DFT results

4H-silicon carbide, Mn_Si center, 4H, site Si_k, q = -1, 2S = 4, no phonon-carrier scattering, directional avg. by HSE06 (partly with r²SCAN force constants) + T-matrix and Boltzmann transport (remark: the same calculation in r2SCAN missed its lab check on dopants that give free carriers; the defect's scattering is probably a little low; leaves out scattering by the defect's spin or reorientation; rough, as its electronic state depends on the k-points) → defect concentration for a 10% reduction in lattice thermal conductivity at 300 K 2.3e+18 per cm³, defect concentration for a 50% reduction in lattice thermal conductivity at 300 K 4.4e+19 per cm³